Calculated properties

TiSnF$_{8}$, sheet / PBE / unit cell dimension a: 5.725 Å / average nearest-neighbor distance ⟨d$_{NN}$⟩: 1.891 Å / z$_{max}$ − z$_{min}$ of the atomic positions: 3.797 Å
CoIrNiSi6 [P3m1] / PBEsol / density of states within about 0.2 eV of the Fermi energy: 0.241 states/eV per atom
zinc-blende CdTe [F-43m], -3% biaxial strain in the (001) plane, other dimensions held / PBEsol / average nearest-neighbor distance ⟨d$_{NN}$⟩: 2.756 Å / shortest bond length from Cd to its first coordination sphere: 2.756 Å / maximum distance from Cd to its first-shell neighbors: 2.756 Å
LaScGeI2, sheet / HSE03 / calculated min. direct gap: 0.868 eV
columbium carbide [P6$_{3}$/mmc], lattice parameters set to NbN values / PBE / lowest optical phonon frequency at Γ (imaginary shown as negative): 160.2 cm-1
SnGeO2 [P4/nmm], +3% biaxial strain in the (001) plane / rev-vdW-DF2 / calculated band gap: 1.17 eV
L12 TiPt$_{3}$ / PBEsol / mean Fermi velocity ⟨v$_{F}$⟩: 2.774 10⁵ m/s / G$_{H}$: 125.2 GPa / VRH-averaged elastic modulus E: 324.9 GPa / second-order elastic constant C$_{11}$: 387.9 GPa / second-order elastic constant C$_{12}$: 208.0 GPa / second-order elastic constant C$_{44}$: 156.2 GPa
spinel Y$_{2}$CdS$_{4}$, at 1.5 gigapascals / PBEsol (remark: doubtful) / static dielectric constant ε$_{0}$: 14.0
Hf$_{2}$ZrSiO$_{8}$ [I$\bar{4}$m2], -1.5% isotropic strain within the (001) plane / vdW-DF-cx / electron band mass: 0.57 m_0
Pt$_{5}$S$_{7}$Se$_{3}$ [P3m1], uniaxial strain ε = +0.8% along [1$\bar{1}$00] / rev-vdW-DF2 / average volume per atom: 19.0 Å^3/atom
MnNi3N [P4/mmm] / SevenNet-l3i5 (machine-learned potential) / lowest optical phonon frequency at Γ (imaginary shown as negative): -286.4 cm-1
CuPt-ordered In$_{2}$PAs, uniaxial strain ε = -1% along [0001] / PBE+D3(BJ) / average volume per atom: 27.2 Å^3/atom
LuSc$_{3}$Ga$_{2}$Al$_{2}$O$_{12}$ [R3], +2.4% uniaxial deformation along [0001], cell otherwise fixed / PBE (remark: without LO-TO splitting) / highest phonon wavenumber at q = 0 (without LO–TO splitting): 669 cm-1
Mg$_{2}$CdZnO$_{4}$ [P3m1], ordered, space group P3m1, 30% unlike pairs / PET-OMat-S (machine-learned potential) / energy difference ΔE with respect to the P3m1 arrangement having 40% dissimilar-atom pairs: 0.234 meV atom⁻¹
TiNb$_{2}$TaC$_{4}$ [P2/m] / PET-MAD-S 1.6 (machine-learned potential) (remark: without LO-TO splitting) / highest phonon wavenumber at q = 0 (without LO–TO splitting): 652 cm-1
WMo$_{3}$O$_{12}$ [Pm], +1.5% biaxial strain in (001), no Poisson relaxation / r2SCAN+rVV10 / reciprocal of the direction-averaged inverse hole effective mass: 1.807 m_0